DFT results

Formula & Case & Theory & m(SiCl) within the atomic spheres at t = 108.08 fs [Bohr magnetons] & m(SiCl) within the atomic spheres at t = 134.48 fs [Bohr magnetons] \\
\hline
Si0.5Ge0.5(100)-(2×1), with one H on each dimer atom, then modified (H replaced by Cl: 3.3 per nm²) & recoil ejection of SiCl from the surface, kick along the outward normal to the group SiCl as a whole, which has 2 Si-Si and 1 Si-Ge bonds to the surface and whose Si lies 2.00 Å below the highest atom, 1.22 nm² cell at 0 K, one trajectory after a recoil of 9.558 eV & r2SCAN molecular dynamics & 0.17 & 0.26 \\